Calculated properties

The etch step (*O)SiF3 + HF(g) + H2O(g) → *OH + H2O(g) + SiF4(g) (HF breaking the last Si-O back bond, with H2O as the proton's relay; once the site has reacted with 2 HF) on amorphous SiO2 with 4.1 OH per nm² (at a site where one Si atom starts bonded to F at 1.57, F at 1.57, F at 1.57, O at 1.59 Å, 1.45 nm² cell) was studied in ωB97M-V//r2SCAN+rVV10 with a CCSD(T) cluster correction (remark: r2SCAN+rVV10 missed its lab check on barriers; one patch of a glass that a learned potential made; one site of one small amorphous model; the surface is metastable, as it has a lower form), where its intrinsic barrier from the adsorbed state equals 0.56 eV, its transition-state energy relative to the separated reactants equals -0.74 eV, its backward barrier from an intermediate equals 0.04 eV and its highest overall barrier between any state and a later state, with the desorption step counted equals 1.27 eV.

Within HSE06-D3(BJ)//r2SCAN+rVV10 with a CCSD(T) cluster correction, the etch step (*Si)SiH3 → *SiH + SiH2(g) (SiH2 leaving; once the site has reacted with 2 H2) on Si(100)(2×1) with two H atoms per dimer (one on each Si) (1.18 nm² cell) (remark: r2SCAN+rVV10 missed its lab check on barriers; a lower path may exist; the products lie above the transition state; the saddle covers only part of the step) is found to have an activation barrier of 1.82 eV and a maximum energy increase from any state to any later state along the reaction path, counting desorption of 2.63 eV.